Calculated properties

## monoclinic sodium lithium neptunium oxide (Na2Li2NpO4) in C2/m
r²SCAN+U results
quadrupole coupling size (Li): 0.159 MHz
highest NQR line (Li): 0.085 MHz

## La2Tc2Br in P63/mmc
r²SCAN+rVV10 results
quadrupole coupling size (Tc): 11.1 MHz
highest NQR line (Tc): 1.86 MHz
field gradient Vzz (Br): 2.29 ×10²¹ V/m²
field gradient's asymmetry (Br): 0.00
quadrupole coupling size (Br): 17.1 MHz
highest NQR line (Br): 8.55 MHz

## monoclinic V8CrAl2 intermetallic in C2/m
r²SCAN results
quadrupole coupling size (Al): 6.32 MHz
highest NQR line (Al): 1.89 MHz

## monoclinic C10H12F4I2N2O2 in P21/c
r²SCAN+rVV10 results
quadrupole coupling size (N): 1.92 MHz
highest NQR line (N): 1.71 MHz
field gradient Vzz (I): 125 ×10²¹ V/m²
field gradient's asymmetry (I): 0.02
quadrupole coupling size (I): 2086 MHz
highest NQR line (I): 626 MHz

## monoclinic magnesium manganese vanadium sulfide (Mg2Mn3VS8) in C2/m
r²SCAN results
quadrupole coupling size (V): 7.27 MHz
highest NQR line (V): 1.49 MHz

## monoclinic barium thorium zirconium sulfide (Ba2ThZrS6) in P21/c
r²SCAN+rVV10 results
quadrupole coupling size (Th): 258 MHz
highest NQR line (Th): 70.5 MHz
field gradient Vzz (Zr): 1.34 ×10²¹ V/m²
field gradient's asymmetry (Zr): 0.31
quadrupole coupling size (Zr): 5.68 MHz
highest NQR line (Zr): 1.67 MHz

## tetragonal calcium nickel silicide (CaNi4Si2) in P42/mnm
r²SCAN results
quadrupole coupling size (Ni): 5.38 MHz
highest NQR line (Ni): 3.05 MHz
field gradient Vzz (Si): 2.49 ×10²¹ V/m²
field gradient's asymmetry (Si): 0.30

## tetragonal MgCoIn4 intermetallic in I4/mcm
r²SCAN results
quadrupole coupling size (Co): 55.5 MHz
highest NQR line (Co): 11.9 MHz
field gradient Vzz (In): -10.2 ×10²¹ V/m²
field gradient's asymmetry (In): 0.75
quadrupole coupling size (In): 190 MHz
highest NQR line (In): 30.2 MHz

## BaPt2Al in Pmmn
r²SCAN results
quadrupole coupling size (Al): 9.85 MHz
highest NQR line (Al): 2.95 MHz

## tetragonal Ti2NbRu intermetallic in P4/mmm
r²SCAN results
quadrupole coupling size (Nb): 4.29 MHz
highest NQR line (Nb): 0.716 MHz
field gradient Vzz (Ru): -0.96 ×10²¹ V/m²
field gradient's asymmetry (Ru): 0.00
quadrupole coupling size (Ru): 10.7 MHz
highest NQR line (Ru): 3.21 MHz

## tetragonal cesium potassium lutetium fluoride (Cs2KLuF6) in I4/m
r²SCAN results
quadrupole coupling size (K): 0.098 MHz
highest NQR line (K): 0.049 MHz
field gradient Vzz (Lu): 0.27 ×10²¹ V/m²
field gradient's asymmetry (Lu): 0.00
quadrupole coupling size (Lu): 22.8 MHz
highest NQR line (Lu): 4.88 MHz

## CaNiSi3 in I4mm
r²SCAN results
quadrupole coupling size (Ni): 7.16 MHz
highest NQR line (Ni): 3.58 MHz

## rhombohedral lithium barium rhenium nitride (Li3BaReN3) in R-3
r²SCAN results
quadrupole coupling size (Ba): 84.8 MHz
highest NQR line (Ba): 42.4 MHz
field gradient Vzz (Re): 2.84 ×10²¹ V/m²
field gradient's asymmetry (Re): 0.00
quadrupole coupling size (Re): 133 MHz
highest NQR line (Re): 39.9 MHz

## tetragonal ReRbO2F4 in P-421m
r²SCAN+rVV10 results
quadrupole coupling size (Re): 1142 MHz
highest NQR line (Re): 308 MHz
field gradient Vzz (O): 7.92 ×10²¹ V/m²
field gradient's asymmetry (O): 0.22
quadrupole coupling size (O): 4.91 MHz
highest NQR line (O): 1.46 MHz

## CuGe2Se4 in P-42m
r²SCAN+rVV10 results
quadrupole coupling size (Ge): 3.93 MHz
highest NQR line (Ge): 0.655 MHz
field gradient Vzz (Se): -31.9 ×10²¹ V/m²
field gradient's asymmetry (Se): 0.82

## trigonal rubidium calcium indium chloride (RbCaInCl6) in P-31c
r²SCAN+rVV10 results
quadrupole coupling size (Ca): 0.764 MHz
highest NQR line (Ca): 0.164 MHz
field gradient Vzz (In): -0.46 ×10²¹ V/m²
field gradient's asymmetry (In): 0.00
quadrupole coupling size (In): 8.53 MHz
highest NQR line (In): 1.42 MHz